| crystal | case | theory | remark | result |
|---|---|---|---|---|
| amorphous Ga-Zn-O with Ga:Zn = 2:1 | Ga atom (bonded to 4 O; 3.49 Å from the defect) at an O vacancy holding one H (charge -1; as H on metal; the missing O was bonded to 2 Ga and 2 Zn; nearest metals Ga at 1.8 Å, Zn at 2.1 Å, Zn at 2.1 Å, Ga at 2.4 Å and Ga at 3.3 Å) | r2SCAN | such values missed their lab check; a learned potential made the glass; metals trap two of the electrons; includes a lasting rearrangement of the glass | quadrupole interaction constant C_Q of the ⁷¹Ga nucleus -18.3 MHz; η_Q 0.50 |
| amorphous In-Ga-O with In:Ga = 1:5 | Ga atom (bonded to 4 O; 2.67 Å from the defect) at interstitial H (charge -1; as H on metal; nearest metals Ga at 1.5 Å, Ga at 2.6 Å, Ga at 2.7 Å, In at 2.8 Å and Ga at 3.1 Å) | LAK on r²SCAN geometries | such values missed their lab check; a learned potential made the glass; usually not the lowest form at this charge; includes a lasting rearrangement of the glass | quadrupole interaction constant C_Q of the ⁷¹Ga nucleus 19.7 MHz |
| amorphous In-Ga-Zn oxide (In:Ga:Zn = 1:4:1) | Ga atom (bonded to 5 O; 3.66 Å from the defect) at an O vacancy holding two H (charge 0; as two H on metals; the missing O was bonded to 3 Ga; nearest metals Ga at 2.1 Å, Ga at 2.3 Å, Ga at 2.9 Å, Zn at 3.0 Å and Ga at 3.2 Å) | r2SCAN | such values missed their lab check; a learned potential made the glass; includes a lasting rearrangement of the glass | quadrupole interaction constant C_Q of the ⁷¹Ga nucleus -11.6 MHz; η_Q 0.47 |
| amorphous Ga-Zn oxide (Ga:Zn = 5:1) | Ga atom (bonded to 4 O; to 5 O without the defect; 3.94 Å from the defect) at an O vacancy with one H 2.1 Å away (charge -1; as H on metal; the missing O was bonded to 3 Ga; the metals nearest to the vacant site are Ga at 1.5 Å, Ga at 1.7 Å, Ga at 2.5 Å, Ga at 3.5 Å and Zn at 3.5 Å) | LAK on r²SCAN geometries | such values missed their lab check; a learned potential made the glass; metals trap two of the electrons | quadrupole interaction constant C_Q of the ⁷¹Ga nucleus 13.6 MHz |